Computed values

When Hg2SiS4 in I-42m is calculated with SevenNet-0+D3(BJ) (machine-learned potential), the E_form is -0.5 eV atom⁻¹.
When the aluminum hafnium oxide Al2Hf2O7 in C2/m is calculated with r²SCAN, the E_form is -3.3 eV atom⁻¹.
When the titanium nitride Ti3N4 in R-3m is calculated with r²SCAN, the E_form is -1.5 eV atom⁻¹.
When the yttrium scandium aluminum silicide YSc3Al4Si4 in Cm is calculated with DFT-LDA (remark: doubtful: it includes the strain energy of another functional's geometry), the E_form is -0.6 eV atom⁻¹.
We ran GGA-PBEsol on the lanthanum gold sulfide LaAuS2 in R-3m and found that its E_form is -1.3 eV atom⁻¹.
When the cadmium gallium bismuth telluride CdGa4Bi4Te in R3m is calculated with r2SCAN+D3(BJ)-ATM, the E_form is -0.1 eV atom⁻¹.
We ran optB88-vdW on CsCaP in P4/nmm and found that its E_form is -1.1 eV atom⁻¹.
We ran GGA-PBEsol on intermetallic Pd2AgSn in Fm-3m and found that its E_form is -0.4 eV atom⁻¹.